DFT results

* O interstitial near the amorphous La₂O₃/amorphous SiO₂ interface, 4.4 Å deep in a-La₂O₃ from interface 1, coordination 2 La + 1 Si (q = +2), 2 La + 1 Si (q = -2): HISS (remark: one site in one model; a metastable level in HSE06; includes a wider rearrangement of the stack; the defect moves or rebonds away from this site; not converged with the cell's size; its depth differs with its charge; the same calculation in HSE06 missed its lab check) (+2/+1) charge transition level above the VBM of amorphous La₂O₃ 2.40 eV, (+1/0) charge transition level above the VBM of amorphous La₂O₃ 1.12 eV
* H interstitial near the amorphous La₂O₃/amorphous HfO₂ interface, z = 5.2 Å into a-HfO₂ (z = 0 at interface 1), nearest bonded atoms 1 O at q = +1 and 3 Hf at q = -1: TASK (remark: one site in one model; the same calculation in HSE06 missed its lab check) (+1/-1) charge transition level above the VBM of amorphous La₂O₃ 2.40 eV